Simulation summary

[PBEsol] LuFeSi [P-62m]: DOS within ~0.2 eV of EF = 1.100 states/eV per atom, spin polarization near the Fermi level = -55.33 %, Hill shear modulus = 58.37 GPa, E_VRH = 147.5 GPa, largest on-site spin moment = 1.707 μB, total-energy difference E − E_Pnma = 106.6 meV per atom
[HSE06] CsMg2Cd2As3 [P-4m2]: bulk modulus B0 = 28 GPa